Simulation summary

- (-111)-oriented monoclinic ZrO2 after surface hydroxylation (4.5 × 10¹⁴ OH/cm² in bridging sites), F atom (bonded to S; one of 5 alike) of intact adsorbed SF6, adsorbed at a surface density of 0.75 × 10¹⁴ per cm²: r²SCAN+rVV10 r(F-S) 1.57 angstrom, vertical position with respect to the top non-H surface atom prior to adsorption 3.2 angstrom